Crystal, Symmetry, System, Theory, Result
LiGeAsO5, "P-1, No. 2", -, r2SCAN, mean atomic volume 10 Å³ per atom
lithium beryllium antimonide (LiBeSb), "P63mc, No. 186", (0001) facet, r2SCAN, surface energy per unit area 0.5 J/m²